Computed values

We ran DFT (r2SCAN) on a Ga atom (bonded to 4 O; 3.99 Å from the defect) at interstitial H (charge +1; as a hydroxyl; nearest metals Zn at 2.4 Å, Zn at 2.5 Å, In at 2.6 Å, Ga at 2.9 Å and In at 3.0 Å) in a-InGaZnO$_4$ obtained at a quenching rate of 3 K ps⁻¹ (remark: such values missed their lab check; a learned potential made the glass; includes a lasting rearrangement of the glass) and found that its C_Q(⁷¹Ga) is 14.8 MHz and its quadrupole asymmetry parameter η is 0.62.